bixbyite In2O3 (Ia-3), interstitial F, charge -1
functional: PBEsol
interatomic separation r(F-In) for the 3 In atoms closest to F: 2.23 Å
force constant k of the F–In stretch (3 nearest In atoms): 3.1 eV/Å²
interatomic separation r(F-O) for the 3 O atoms closest to F: 2.44 Å
force constant k of the F–O stretch (3 nearest O atoms): 4.3 eV/Å²
interatomic distance r(F–In) to the 4th closest In atom: 2.45 Å
k_stretch(F–In) for the 4th nearest In: -0.1 eV/Å²